Simulation summary

According to r2SCAN+rVV10, MoLiS2 (space group P-1) has a density of 4.55 g/cm³, an energy above competing phases of 3 meV/atom and a cohesive energy of 4.60 eV/atom.
According to DFT (r2SCAN), NiFe3Si (space group P2_13) has a density of 7.31 g/cm³, an energy above competing phases of 4 meV/atom, a cohesive energy of 4.92 eV/atom and a states at Fermi level of 0.71 per eV per atom.
At the DFT (r2SCAN) level, V24Al7SbO72 (space group P-1) shows a density of 2.90 g/cm³, an energy above competing phases of 15 meV/atom and a cohesive energy of 5.91 eV/atom.
At the DFT (r2SCAN) level, V20Si3C8P (space group P422) (without spin polarization) shows a density of 6.06 g/cm³, a cohesive energy of 6.01 eV/atom and a states at Fermi level of 0.394 per eV per atom.
According to DFT (r2SCAN), BiAg2Pd5 (space group I4/mmm) has a density of 11.99 g/cm³, an energy above competing phases of -7 meV/atom, a cohesive energy of 3.73 eV/atom and a states at Fermi level of 0.43 per eV per atom.
At the r2SCAN+rVV10 level, HoAsSe (space group Pnma) shows a density of 8.15 g/cm³, an energy above competing phases of -72 meV/atom and a states at Fermi level of 0.01 per eV per atom.
According to r2SCAN+D4, rhombohedral bismuth selenide has a density of 7.41 g/cm³. When it is measured, the density is 7.51 g/cm³ (tetradymite).
At the DFT (r2SCAN) level, Co5HfSc4 (space group P4/mmm) shows a density of 6.97 g/cm³, an energy above competing phases of 5 meV/atom, a cohesive energy of 4.94 eV/atom and a states at Fermi level of 0.35 per eV per atom.
At the rev-vdW-DF2 level, tantalum triselenide (space group P2_1/m) shows a density of 7.95 g/cm³, an energy above competing phases of -47 meV/atom and a states at Fermi level of 0.17 per eV per atom.
At the r2SCAN+U level, CoNa2GeO4 (space group Pmn2_1) shows a density of 3.77 g/cm³ and an energy above competing phases of 28 meV/atom.
At the DFT (r2SCAN) level, ZrLa4N4 (space group P-3m1) (without spin polarization) shows a density of 6.88 g/cm³, a cohesive energy of 5.93 eV/atom and a states at Fermi level of 0.399 per eV per atom.
At the r2SCAN+rVV10 level, Sn2Sc6O (space group P-3m1) shows a density of 4.89 g/cm³, an energy above competing phases of -1 meV/atom, a cohesive energy of 5.09 eV/atom and a states at Fermi level of 0.57 per eV per atom.
At the DFT (r2SCAN) level, ZrHf5N3 (space group C2/m) shows a density of 12.22 g/cm³, an energy above competing phases of 12 meV/atom, a cohesive energy of 7.12 eV/atom and a states at Fermi level of 0.41 per eV per atom.
At the DFT (LDA) level, TaHf15C8N8 (space group P1) shows a density of 13.83 g/cm³, an energy above competing phases of 18 meV/atom and a states at Fermi level of 0.23 per eV per atom.
At the r2SCANh level, LiLaBi2 (space group P4/nmm) shows a density of 8.17 g/cm³ and an energy above competing phases of -13 meV/atom.
According to DFT (r2SCAN), ZnHf3C2 (space group P6_3/mmc) has a density of 11.47 g/cm³, an energy above competing phases of 52 meV/atom, a cohesive energy of 6.76 eV/atom and a states at Fermi level of 0.27 per eV per atom.